the transition state of the gas-phase ligand exchange TaH2F3 + SiH4 → TaH3F2 + SiH3F, singlet path by ωB97X-D3(BJ) → r_Ta–F (breaking bond) 2.12 angstrom, Mayer bond order of the breaking Ta–F bond 0.41, r_Si–H (breaking bond) 1.79 angstrom, Mayer bond order of the breaking Si–H bond 0.35, forming Ta–H bond length 1.83 angstrom, Mayer's bond order for the nascent tantalum-hydrogen bond 0.58